Computed values

According to rev-vdW-DF2, an ordered monolayer of the thiol C4H10S (R-SH → RS* + H*, R = butyl, H* on a surface anion) on bare RuO2(110) (2.55 molecules per nm², 1 per cell) (remark: this kind of calculation missed its lab check; r2SCAN+rVV10's magnetism here may be an artefact; without spin, though the layer may be magnetic) has a monolayer thickness (from the uncoated surface's top atom to the molecules', not counting H) of 3.1 Å.
According to r²SCAN ΔSCF on r²SCAN+rVV10 geometries, a Hf atom (bonded to 4 Cl, and to O and N of the surface) of intact adsorbed HfCl4 on aminated m-HfO2(001) surface with bridging NH2 and bridging OH coverages of 3.8 and 3.8 nm⁻², respectively (coverage = 0.95/nm2) (remark: its lab check passed, but had no case like this; the surface is metastable, as it has a lower form; its calibration, in a metal, may not carry over; less sure for a transition metal in a compound) has a core-level Hf 4f7/2 binding energy (from the vacuum level of the adsorbate-free surface, calibrated to one measured line) of 21.60 eV.
At the HSE06 on r²SCAN geometries level, an O atom (bonded to 1 In, 1 Ga and 2 Zn; 3.04 Å from the defect) at an O vacancy holding two H (charge 0; as two H on metals; the missing O was bonded to 1 Ga and 3 Zn; nearest metals Ga at 1.6 Å, Zn at 2.1 Å, Zn at 2.2 Å, Zn at 2.7 Å and Zn at 3.4 Å) in amorphous phase of In-Ga-Zn-O with 1:3:6 cation stoichiometry (remark: such values missed their lab check; a learned potential made the glass; the sign means little, as η is near 1) shows a quadrupole coupling C_Q of ¹⁷O of 2.77 MHz.
According to DFT (r2SCAN), a Zn atom (with a share of the trapped electrons; neighbours O at 1.99, 2.03 and 2.10 Å; nearest metal Zn at 2.64 Å; 2.45 Å from the defect) at interstitial H (charge -1; as a hydroxyl; nearest metals Zn at 2.4 Å, Zn at 2.6 Å, Zn at 2.6 Å, Zn at 2.6 Å and Zn at 2.7 Å) in amorphous Ga-Zn oxide (Ga:Zn = 1:2) (remark: a learned potential made the glass; metals trap two of the electrons, and in HSE06 such forms are almost never as stable as charge +1; includes a lasting rearrangement of the glass) has a gain of s electrons in the atom's sphere (relative to the same atom without the defect) of 0.07.